DFT results

Formula	Space group	Functional	Remark	Maximum zone-center phonon frequency (no LO-TO splitting) [cm^-1]
half-Heusler TiPtSn	#216	r²SCAN	without LO-TO splitting	217